{"formula": "β-Si₃N₄(0001) surface with 6.0 NH₂ and 6.0 NH groups per nm²", "case": "O atom (in C4H8O; bonded to C, and to Si of the surface) of reacted butanal (turned into C4H10NO (with NH2 from the slab, on Si)), adsorption density 0.67 nm⁻²", "xc": "HSE06 ΔSCF on r2SCAN+rVV10 geometries", "remark": "not checked against measurements; other products may be lower", "core-level O 1s binding-energy shift (relative to O bonded to C in gaseous butanal) [eV]": -2.44}
{"formula": "amorphous form of InGaZnO₄", "case": "O atom (neighbours Ga at 2.05 Å (which has 6 O), In at 2.11 Å (6 O), In at 2.15 Å (3 O), In at 2.25 Å (5 O); 2.14 Å from the defect) at an O vacancy (charge 0; the missing O was bonded to 3 In and 1 Ga; nearest metals In at 1.7 Å, In at 2.2 Å, Ga at 2.2 Å, In at 2.3 Å and Ga at 3.5 Å)", "xc": "LAK ΔSCF on r2SCAN geometries", "remark": "not checked against measurements; a learned potential made the glass; it may ionize in a larger cell", "ΔBE(O 1s) relative to the O mean in the defect-free film [eV]": -0.45}
{"formula": "α-cristobalite SiO2(101) with 4.9 single silanols per nm²", "case": "O atom (in a molecule with no bond to the surface; bonded to H and C; donating an H bond to O) of intact adsorbed HCOOH, coverage 0.61 per nm²", "xc": "r2SCAN ΔSCF on r2SCAN+rVV10 geometries", "remark": "not checked against measurements", "change in oxygen 1s binding energy from that of oxygen bonded to hydrogen and carbon in HCOOH vapor [eV]": -0.81, "initial-state part of the O 1s shift (relative to O bonded to H and C in gaseous HCOOH) [eV]": 0.29, "final-state (screening) part of the O 1s shift (relative to O bonded to H and C in gaseous HCOOH) [eV]": -1.10}
{"formula": "simulation model 2 of a non-crystalline SiO₂ layer over non-crystalline InGaZnO₄", "case": "O atom (bonded to 1 H at 1.00 Å, 1 Zn at 1.87 Å and 1 In at 2.03 Å; bonded to the added H; 5.1 Å into the amorphous InGaZnO4 from the interface) at W on Ga's site with added H (charge +4; 5.9 Å into the amorphous InGaZnO4 from the interface) in a stack", "xc": "HSE06 ΔSCF", "remark": "atoms' shifts narrowly missed their lab check; one small model of the interface; includes a wider rearrangement of the stack", "ΔE_B(O 1s) referenced to the average line position inside the a-InGaZnO₄ layer without the defect [eV]": 1.81}
{"formula": "Al₂O₃/Si(001) interface", "case": "O atom (bonded to 2 Al at 1.69 to 1.71 Å with an angle of 121°; 2.5 Å into the amorphous Al2O3 from the interface) in a stack", "xc": "PBEsol ΔSCF on HSE06 geometries", "remark": "atoms' shifts narrowly missed their lab check; one small model of the interface", "E_B − ⟨E_B⟩ for O 1s (average taken inside the amorphous Al₂O₃) [eV]": -1.11, "initial-state shift ΔE_B of the O 1s level relative to its mean in the interior of the amorphous Al₂O₃ [eV]": -0.90, "final-state term of ΔE_B(O 1s) relative to the mean line inside the a-Al₂O₃ [eV]": -0.21}
{"formula": "nitrided SiO₂ film on the Si(110) substrate", "case": "O atom (bonded to 2 Si at 1.59 to 1.60 Å with an angle of 147°; 5.8 Å into the amorphous SiO2 from the interface) in a stack", "xc": "PBEsol ΔSCF on HSE06 geometries", "remark": "atoms' shifts narrowly missed their lab check; one small model of the interface", "E_B − ⟨E_B⟩ for O 1s (average taken inside the amorphous SiO₂) [eV]": -0.06, "initial-state shift ΔE_B of the O 1s level relative to its mean in the interior of the amorphous SiO₂ [eV]": -0.24, "final-state term of ΔE_B(O 1s) relative to the mean line inside the a-SiO₂ [eV]": 0.18}
{"formula": "(2×2)-O_fcc/Ir(111) at θ_O = 0.25", "case": "O atom (in C6H5CoO; bonded to C, and to Ir of the surface) of reacted CoCp(CO)2 (split into C6H5CoO (on Ir) and CO (on Ir)), adsorption density 0.98 nm⁻²", "xc": "r2SCAN ΔSCF on r2SCAN+rVV10 geometries", "remark": "not checked against measurements; other products may be lower", "core-level O 1s binding-energy shift (relative to O bonded to C in gaseous CoCp(CO)2, after adding the adsorbate-free surface's work function) [eV]": -2.28, "initial-state part of the O 1s shift (relative to O bonded to C in gaseous CoCp(CO)2, after adding the adsorbate-free surface's work function) [eV]": 0.81, "final-state (screening) part of the O 1s shift (relative to O bonded to C in gaseous CoCp(CO)2, after adding the adsorbate-free surface's work function) [eV]": -3.09}
{"formula": "a-InGaZnO (In:Ga:Zn = 2:1:1)", "case": "O atom (neighbours Ga at 2.03 Å (which has 5 O), In at 2.03 Å (4 O), In at 2.14 Å (5 O), In at 2.39 Å (7 O); 2.75 Å from the defect) at an O vacancy (charge +2; the missing O was bonded to 3 In and 1 Zn; nearest metals In at 2.4 Å, Zn at 2.5 Å, In at 2.6 Å, In at 2.6 Å and In at 3.4 Å)", "xc": "HSE06 ΔSCF on r2SCAN geometries", "remark": "not checked against measurements; a learned potential made the glass; without the cell's charged background, about 0.2 eV higher per unit of positive charge", "ΔBE(O 1s) relative to the O mean in the defect-free film [eV]": 0.43}
{"formula": "a-InGaZnO (In:Ga:Zn = 3:1:2)", "case": "O atom (of a hydroxyl; neighbours Zn at 1.99 Å (which has 4 O), In at 2.16 Å (6 O), Ga at 2.30 Å (5 O); H at 0.973 Å; 0.97 Å from the defect) at interstitial H (charge +1; as a hydroxyl; nearest metals Zn at 2.5 Å, In at 2.7 Å, Ga at 2.8 Å, Ga at 3.0 Å and In at 3.1 Å)", "xc": "LAK ΔSCF on r2SCAN geometries", "remark": "a learned potential made the glass; the structure isn't a minimum in HSE06; without the cell's charged background, about 0.2 eV higher per unit of positive charge", "ΔBE(O 1s) relative to the O mean in the defect-free film [eV]": 1.91}
{"formula": "monoclinic HfO₂(010) sandwiched between TiN(001) electrodes", "case": "O atom (bonded to 3 Hf at 2.04 to 2.16 Å; 3.1 Å from the defect's centre; 4.4 Å into the monoclinic HfO2(010) from the electrode's outer plane) at N on O's site (2.1 Å into the monoclinic HfO2(010) from the electrode's outer plane) in a stack", "xc": "LAK ΔSCF on r2SCAN geometries", "remark": "atoms' shifts narrowly missed their lab check; one small model of the interface; the stack has a lower, rebuilt form; includes a wider rearrangement of the stack; atoms move off their sites; the shift's zero is unsure by a few tenths of an eV", "O 1s binding energy minus its mean over atoms 3 to 5.5 Å from the metal in monoclinic HfO₂(010) without the defect [eV]": 0.82}
{"formula": "amorphous oxide of In and Zn in the atomic ratio 5:1", "case": "O atom (neighbours Zn at 2.06 Å (which has 5 O), In at 2.15 Å (5 O), In at 2.24 Å (6 O), In at 2.40 Å (5 O); 3.84 Å from the defect) at an O vacancy (charge 0; the missing O was bonded to 4 In; nearest metals In at 1.8 Å, In at 2.0 Å, In at 2.8 Å, In at 2.8 Å and In at 3.7 Å)", "xc": "HSE06 ΔSCF on r2SCAN geometries", "remark": "not checked against measurements; a learned potential made the glass; the structure isn't a minimum in HSE06; it may ionize in a larger cell; includes a lasting rearrangement of the glass", "ΔBE(O 1s) relative to the O mean in the defect-free film [eV]": -0.19}
{"formula": "OH- and H-passivated Si(100)-2×1 (one of each per dimer, OH lining one side of the row and H the other)", "case": "O atom (in C5H8O2; bonded to H and C; accepting an H bond from O, donating an H bond to O) of reacted acetylacetone (enol) (inserted into a surface Si-Si bond), adsorption density 0.85 nm⁻²", "xc": "PBEsol ΔSCF on r2SCAN+rVV10 geometries", "remark": "not checked against measurements; other products may be lower", "core-level O 1s binding-energy shift (relative to O bonded to H and C in gaseous Hacac) [eV]": -1.10}
{"formula": "a-HfO₂ between two TaN(001) contacts (4.8 extra O/nm²)", "case": "O atom (bonded to 4 Hf at 2.06 to 2.56 Å; 3.8 Å into the amorphous HfO2 from the electrode's outer plane) in a stack", "xc": "PBEsol ΔSCF on r2SCAN geometries", "remark": "atoms' shifts narrowly missed their lab check; one small model of the interface; the stack has a lower, rebuilt form; the shift's zero is unsure by a few tenths of an eV", "core-level shift (CLS) of O 1s from its mean binding energy in amorphous HfO₂ between 3 and 5.5 Å from the metal [eV]": 0.33, "initial-state O 1s core-level BE shift (zero at the mean line 3–5.5 Å from the metal in amorphous HfO₂) [eV]": 0.34, "screening contribution to the O 1s binding energy shift relative to the average at 3–5.5 Å from the metal in amorphous HfO₂ [eV]": -0.01}
{"formula": "m-phase HfO₂(001) on an amorphous SiO₂ layer", "case": "O atom (bonded to 1 Si at 1.64 Å and 2 Hf at 2.15 to 2.19 Å; 2.4 Å from the defect's centre; 0.2 Å into the amorphous SiO2 from the interface) at an O vacancy (charge -1; spin moment 1 μB; 0.5 Å into the monoclinic HfO2 from the interface) in a stack", "xc": "r2SCAN ΔSCF on HSE06 geometries", "remark": "atoms' shifts narrowly missed their lab check; one small model of the interface; the mean of any spin-split line", "E_B(O 1s, with defect) − E_B(O 1s, same atom without defect) [eV]": -0.47}
{"formula": "a-InGaZnO (In:Ga:Zn = 4:2:3)", "case": "O atom (neighbours Ga at 1.82 Å (which has 4 O), Ga at 1.85 Å (4 O), In at 2.07 Å (5 O); 2.33 Å from the defect) at an O vacancy (charge +2; the missing O was bonded to 2 In, 1 Ga and 1 Zn; nearest metals Ga at 2.0 Å, In at 2.1 Å, In at 2.5 Å, Zn at 2.6 Å and Zn at 3.2 Å)", "xc": "HSE06 ΔSCF on r2SCAN geometries", "remark": "not checked against measurements; a learned potential made the glass; without the cell's charged background, about 0.2 eV higher per unit of positive charge", "ΔBE(O 1s) relative to the O mean in the defect-free film [eV]": 0.59}
{"formula": "amorphous Al2O3 on amorphous SiO2", "case": "O atom (bonded to 1 Si at 1.59 Å and 1 Al at 1.71 Å with an angle of 119°; 2.7 Å from the defect's centre; 0.4 Å into the amorphous SiO2 from the interface) at an O vacancy (charge +2; 1.2 Å into the amorphous Al2O3 from the interface) in a stack", "xc": "PBEsol ΔSCF on HSE06 geometries", "remark": "atoms' shifts narrowly missed their lab check; one small model of the interface; includes a wider rearrangement of the stack", "E_B(O 1s, with defect) − E_B(O 1s, same atom without defect) [eV]": 0.36, "initial-state component of the O 1s CLS vs. the same atom in the defect-free cell [eV]": 0.17, "final-state term of ΔE_B(O 1s) relative to the same atom in the defect-free model [eV]": 0.19}